Simulation summary

Q: What does r2SCAN with semicore states give for an In atom (bonded to 6 O at 2.05 to 2.40 Å) in amorphous In-Ga-Zn oxide (In:Ga:Zn = 10:1:1) (defect-free, quenched sample 7) (remark: such values missed their lab check, which had only other elements; a learned potential made the glass)?
A: The ¹¹⁵In quadrupolar coupling constant C_Q is -389 MHz.

Task: estimate the LAK on r2SCAN geometries result for an In atom (bonded to 5 O; 3.35 Å from the defect) at an O vacancy with one H 2.4 Å away (charge -1; as H on metal; the missing O was bonded to 1 In and 2 Zn; the metals nearest to the vacant site are Zn at 1.5 Å, Zn at 1.6 Å, In at 2.4 Å, Zn at 2.8 Å and Zn at 2.9 Å) in amorphous phase of In-Ga-Zn-O with 5:1:6 cation stoichiometry (remark: such values missed their lab check, which had only other elements; a learned potential made the glass; it may ionize in a larger cell; metals trap two of the electrons, and in HSE06 such forms are almost never as stable as charge +1).
Answer: ¹¹⁵In quadrupolar coupling constant C_Q -95 MHz

Q: What does r2SCAN with semicore states give for an In atom (bonded to 5 O at 2.06 to 2.28 Å) in amorphous In-Zn oxide (In:Zn = 2:1) (defect-free, quenched sample 5) (remark: such values missed their lab check, which had only other elements; a learned potential made the glass)?
A: The ¹¹⁵In quadrupolar coupling constant C_Q is -233 MHz.

Task: estimate the r2SCAN meta-GGA result for an In atom (bonded to 5 O; to 6 O without the defect; 3.41 Å from the defect) at interstitial H (charge -1; as a hydroxyl; nearest metals Ga at 2.4 Å, In at 2.7 Å, Ga at 2.8 Å, Ga at 3.0 Å and Ga at 3.0 Å) in amorphous phase of In-Ga-Zn-O with 3:2:1 cation stoichiometry (remark: such values missed their lab check, which had only other elements; a learned potential made the glass; metals trap two of the electrons, and in HSE06 such forms are almost never as stable as charge +1; the sign means little, as η is near 1).
Answer: ¹¹⁵In quadrupolar coupling constant C_Q -235 MHz and electric field gradient asymmetry parameter 0.90

Task: estimate the LAK on r2SCAN geometries result for an In atom (bonded to 5 O and 1 H; to 5 O without the defect; 2.04 Å from the defect) at interstitial H (charge -1; as H on metal; nearest metals Ga at 1.6 Å, In at 2.0 Å, Ga at 2.7 Å, In at 2.7 Å and Ga at 3.3 Å) in amorphous indium-gallium oxide (1:1 In:Ga) (remark: such values missed their lab check, which had only other elements; a learned potential made the glass; usually not the lowest form at this charge).
Answer: ¹¹⁵In quadrupolar coupling constant C_Q 180 MHz

Task: estimate the r2SCAN meta-GGA result for an In atom (bonded to 5 O; to 6 O without the defect; 2.82 Å from the defect) at interstitial H (charge -1; as H on metal; nearest metals In at 1.8 Å, In at 2.2 Å, In at 2.8 Å, Ga at 3.6 Å and In at 3.6 Å) in amorphous phase of In-Ga-Zn-O with 3:1:1 cation stoichiometry (remark: such values missed their lab check, which had only other elements; a learned potential made the glass; the structure isn't a minimum in HSE06; usually not the lowest form at this charge; includes a lasting rearrangement of the glass).
Answer: ¹¹⁵In quadrupolar coupling constant C_Q 337 MHz and electric field gradient asymmetry parameter 0.71

Q: What does r2SCAN meta-GGA give for an In atom (bonded to 6 O; to 5 O without the defect; 3.98 Å from the defect) at interstitial H (charge -1; as H on metal; nearest metals In at 1.9 Å, In at 2.3 Å, Ga at 3.0 Å, Ga at 3.1 Å and In at 3.2 Å) in amorphous indium-gallium oxide (2:1 In:Ga) (remark: such values missed their lab check, which had only other elements; a learned potential made the glass; usually not the lowest form at this charge; the sign means little, as η is near 1)?
A: The ¹¹⁵In quadrupolar coupling constant C_Q is 120 MHz and the electric field gradient asymmetry parameter is 0.98.

Q: What does r2SCAN meta-GGA give for an In atom (bonded to 6 O; 2.87 Å from the defect) at interstitial H (charge +1; as a hydroxyl; nearest metals Zn at 2.3 Å, In at 2.7 Å, Zn at 2.8 Å, In at 2.9 Å and Zn at 3.0 Å) in amorphous indium-zinc oxide (1:2 In:Zn) (remark: such values missed their lab check, which had only other elements; a learned potential made the glass; includes a lasting rearrangement of the glass)?
A: The ¹¹⁵In quadrupolar coupling constant C_Q is 164 MHz and the electric field gradient asymmetry parameter is 0.14.

Q: What does LAK on r2SCAN geometries give for an In atom (bonded to 6 O at 2.14 to 2.32 Å) in amorphous In-Ga oxide (In:Ga = 3:1) (defect-free, quenched sample 6) (remark: such values missed their lab check, which had only other elements; a learned potential made the glass)?
A: The ¹¹⁵In quadrupolar coupling constant C_Q is 126 MHz.

Task: estimate the LAK on r2SCAN geometries result for an In atom (bonded to 6 O at 2.08 to 2.28 Å) in amorphous phase of In-Ga-Zn-O with 2:3:1 cation stoichiometry (no defects, quench #3) (remark: such values missed their lab check, which had only other elements; a learned potential made the glass).
Answer: ¹¹⁵In quadrupolar coupling constant C_Q 230 MHz